DFT results

At the transition-state theory on PBEsol with r2SCAN+rVV10's prefactor level, a single Ru adatom at a densely packed step edge of Cu(100) (remark: the same calculation in r2SCAN+rVV10 missed its lab check on barriers; the adatom is metastable, as it's lower once it enters or rearranges the surface) shows a per-path rate constant for hopping along the foot of the step at 25 °C of 25000 s⁻¹, a per-path rate constant for hopping along the foot of the step at 100 °C of 1.1e+06 s⁻¹, a per-path rate constant for hopping along the foot of the step at 250 °C of 7.6e+07 s⁻¹ and a per-path rate constant for hopping along the foot of the step at 400 °C of 8.1e+08 s⁻¹.

According to transition-state theory on r2SCAN+rVV10 with PBEsol's prefactor, a single Ru adatom at a B step (with a triangular microfacet) of Ru(0001) (remark: this method missed its lab check on barriers; the program warned about an electronic state; functionals disagree on its spin; the slab's magnetism may be an artefact) has a per-path rate constant for hopping along the foot of the step at 25 °C of 12 s⁻¹, a per-path rate constant for hopping along the foot of the step at 100 °C of 2000 s⁻¹, a per-path rate constant for hopping along the foot of the step at 250 °C of 670000 s⁻¹ and a per-path rate constant for hopping along the foot of the step at 400 °C of 1.7e+07 s⁻¹.

At the transition-state theory on PBEsol with r2SCAN+rVV10's prefactor level, a single Os adatom at an A step (with a square microfacet) of Os(0001) (remark: the same calculation in r2SCAN+rVV10 missed its lab check on barriers) shows a per-path rate constant for hopping along the foot of the step at 25 °C of 3.3e-19 s⁻¹, a per-path rate constant for hopping along the foot of the step at 100 °C of 6.3e-13 s⁻¹, a per-path rate constant for hopping along the foot of the step at 250 °C of 9.2e-06 s⁻¹ and a per-path rate constant for hopping along the foot of the step at 400 °C of 0.086 s⁻¹.

According to transition-state theory on RPBE, Ru/Ni(111) (single adatom, B step, triangular microfacet) (remark: the same calculation in r2SCAN+rVV10 missed its lab check on barriers; the adatom is metastable, as it's lower once it enters or rearranges the surface) has a per-path rate constant for hopping along the foot of the step at 25 °C of 69000 s⁻¹, a per-path rate constant for hopping along the foot of the step at 100 °C of 2.2e+06 s⁻¹, a per-path rate constant for hopping along the foot of the step at 250 °C of 1.1e+08 s⁻¹ and a per-path rate constant for hopping along the foot of the step at 400 °C of 9.6e+08 s⁻¹.

According to transition-state theory on r2SCAN+rVV10 with PBEsol's prefactor, a single Ru adatom at a densely packed step edge of Ta(110) (remark: this method missed its lab check on barriers; the slab's magnetism may be an artefact) has a per-path rate constant for hopping along the foot of the step at 25 °C of 1100 s⁻¹, a per-path rate constant for hopping along the foot of the step at 100 °C of 80000 s⁻¹, a per-path rate constant for hopping along the foot of the step at 250 °C of 1e+07 s⁻¹ and a per-path rate constant for hopping along the foot of the step at 400 °C of 1.5e+08 s⁻¹.

According to transition-state theory on PBEsol, a single Rh adatom at a B-type step on Rh(111) with Co in every other edge site (remark: the same calculation in r2SCAN+rVV10 missed its lab check on barriers; the added element's arrangement is assumed) has a per-path rate constant for hopping along the foot of the step at 25 °C of 35 s⁻¹, a per-path rate constant for hopping along the foot of the step at 100 °C of 4700 s⁻¹, a per-path rate constant for hopping along the foot of the step at 250 °C of 1.2e+06 s⁻¹ and a per-path rate constant for hopping along the foot of the step at 400 °C of 2.7e+07 s⁻¹.

At the transition-state theory on RPBE with PBEsol's prefactor level, an isolated Mo adatom at an Co-alloyed close-packed step edge on Mo(110) (Co in alternate edge sites) (remark: the same calculation in r2SCAN+rVV10 missed its lab check on barriers; the added element's arrangement is assumed) shows a per-path rate constant for hopping along the foot of the step at 25 °C of 27 s⁻¹, a per-path rate constant for hopping along the foot of the step at 100 °C of 4500 s⁻¹, a per-path rate constant for hopping along the foot of the step at 250 °C of 1.6e+06 s⁻¹ and a per-path rate constant for hopping along the foot of the step at 400 °C of 4e+07 s⁻¹.

According to transition-state theory on PBEsol, a single adatom of W at a step of type A (square microfacet) on Pt(111) (remark: the same calculation in r2SCAN+rVV10 missed its lab check on barriers; the adatom is metastable, as it's lower once it enters or rearranges the surface; the prefactor is assumed, and may be tenfold off) has a per-path rate constant for hopping along the foot of the step at 25 °C of 3.9e-08 s⁻¹, a per-path rate constant for hopping along the foot of the step at 100 °C of 0.00041 s⁻¹, a per-path rate constant for hopping along the foot of the step at 250 °C of 16 s⁻¹ and a per-path rate constant for hopping along the foot of the step at 400 °C of 5500 s⁻¹.

According to transition-state theory on RPBE with r2SCAN+rVV10's prefactor, a single Mo adatom at a densely packed step edge of Ir(100) (remark: the same calculation in r2SCAN+rVV10 missed its lab check on barriers) has a per-path rate constant for hopping along the foot of the step at 25 °C of 1.4e-06 s⁻¹, a per-path rate constant for hopping along the foot of the step at 100 °C of 0.0078 s⁻¹, a per-path rate constant for hopping along the foot of the step at 250 °C of 150 s⁻¹ and a per-path rate constant for hopping along the foot of the step at 400 °C of 36000 s⁻¹.

At the transition-state theory on r2SCAN+rVV10 level, a single Cu adatom at a densely packed step edge of W(110) (remark: this method missed its lab check on barriers; the slab's magnetism may be an artefact) shows a per-path rate constant for hopping along the foot of the step at 25 °C of 400000 s⁻¹, a per-path rate constant for hopping along the foot of the step at 100 °C of 9.5e+06 s⁻¹, a per-path rate constant for hopping along the foot of the step at 250 °C of 3.5e+08 s⁻¹ and a per-path rate constant for hopping along the foot of the step at 400 °C of 2.6e+09 s⁻¹.

According to transition-state theory on PBEsol with r2SCAN+rVV10's prefactor, a single Au adatom at an A-type step on Au(111) (remark: the same calculation in r2SCAN+rVV10 missed its lab check on barriers) has a per-path rate constant for hopping along the foot of the step at 25 °C of 3000 s⁻¹, a per-path rate constant for hopping along the foot of the step at 100 °C of 190000 s⁻¹, a per-path rate constant for hopping along the foot of the step at 250 °C of 2.1e+07 s⁻¹ and a per-path rate constant for hopping along the foot of the step at 400 °C of 2.9e+08 s⁻¹.